Simulation summary

Compound; System; Theory; Remark; Result
low-density amorphous InGaZnO4 (5.24 g/cm³); "O atom (of those within 4 Å) whose 1s level changes most at an O vacancy holding one H (charge -1; with two electrons trapped on metals)"; LAK ΔSCF on r2SCAN geometries; "not checked against measurements; a learned potential made the glass; some sites may ionize in a larger cell; some sites include a lasting rearrangement of the glass; most sites are probably less stable than at charge +1"; 1-standard-deviation spread of the O 1s XPS chemical shift over 24 sites 0.41 eV
clean Ru(0001); trimethoxy(propyl)silane adsorbed, 1.01 nm² cell, gas at 10 Pa; transition-state theory on optB88-vdW//r2SCAN+rVV10; not checked against measurements; log10 θ_mol,eq (fractional, non-reactive) at 250 °C -1.4